Computed values

[r²SCAN] infinite-layer CaCuO2(001), terminated by a half-occupied layer of Ca over CuO2 (remark: The ionisation energy lies outside the usual range, so it may be wrong): outer atoms move out from slab middle (Ca) = -0.39 Å
[r²SCAN] Ag2AuS4Si(001) in I-42m, terminated by a half-occupied layer of Ag over 2 S: outer atoms move out from slab middle (Ag) = -1.12 Å
[r²SCAN] wurtzite GaAs in P63mc, (10-10) surface, ending in GaAs over GaAs: outer atoms move out from slab middle (Ga) = -0.51 Å, outer atoms move out from slab middle (As) = 0.24 Å
[r²SCAN] Y6BSe3S2 in C2/m, (10-1) surface, ending in Y over Y4BSe3S2: outer atoms move out from slab middle (Y) = -0.38 Å